Simulation summary

| Compound | Symmetry | Theory | Result |
|---|---|---|---|
| Tl2Y2ZrSe6 | C2/m | r2SCAN+rVV10 | mean energy of the filled selenium 4p states measured from the valence band edge -2.47 eV |
| Pa<sub>2</sub>SeCl<sub>8</sub> | #12 | r2SCAN+rVV10 | mean energy of the filled chlorine 3p states measured from the valence band edge -2.35 eV |
| CuGaI2Br2 | P1 | r2SCAN+rVV10 | mean energy of the filled iodine 5p states measured from the valence band edge -2.55 eV; Br 4p orbital occupancy per atom 5.3; mean energy of the filled bromine 4p states measured from the valence band edge -3.23 eV |
| KCuPuSe3 | Cmcm | r2SCAN+rVV10 | mean energy of the filled plutonium 5f states measured from the valence band edge -1.39 eV; Se 4p orbital occupancy per atom 4.6; mean energy of the filled selenium 4p states measured from the valence band edge -2.48 eV |
| Rb<sub>3</sub>Ce<sub>3</sub>TiTe<sub>8</sub> | #166 | r2SCAN+rVV10 | mean energy of the filled titanium 3d states measured from the valence band edge -2.59 eV; Te 5s orbital occupancy per atom 1.7; mean energy of the filled tellurium 5s states measured from the valence band edge -10.61 eV; Te 5p orbital occupancy per atom 4.7; mean energy of the filled tellurium 5p states measured from the valence band edge -2.22 eV |
| LiTlMn<sub>2</sub>Cl<sub>6</sub> | #15 | r2SCAN+U+rVV10 | mean energy of the filled chlorine 3p states measured from the valence band edge -2.25 eV |
| Ba<sub>3</sub>SiAs<sub>4</sub> | #62 | r2SCAN+rVV10 | mean energy of the filled arsenic 4p states measured from the valence band edge -1.66 eV |
| Ag<sub>2</sub>Ga<sub>12</sub>Te<sub>19</sub> | #1 | r2SCAN+rVV10 | mean energy of the filled tellurium 5s states measured from the valence band edge -11.03 eV; Te 5p orbital occupancy per atom 4.2; mean energy of the filled tellurium 5p states measured from the valence band edge -2.63 eV |
| CrSbS<sub>4</sub> | #12 | r2SCAN+rVV10 | mean energy of the filled sulfur 3p states measured from the valence band edge -2.62 eV |
| K2Hg2HfI6 | C2/m | r2SCAN+rVV10 | mean energy of the filled iodine 5p states measured from the valence band edge -2.25 eV |
| USCl9 | P212121 | r2SCAN+rVV10 | mean energy of the filled chlorine 3p states measured from the valence band edge -2.64 eV |
| AgInGa<sub>4</sub>Te<sub>8</sub> | #5 | r2SCAN+rVV10 | mean energy of the filled gallium 4s states measured from the valence band edge -7.15 eV; Ga 4p orbital occupancy per atom 1.9; Te 5s orbital occupancy per atom 1.7; mean energy of the filled tellurium 5s states measured from the valence band edge -11.14 eV; Te 5p orbital occupancy per atom 4.3; mean energy of the filled tellurium 5p states measured from the valence band edge -2.65 eV |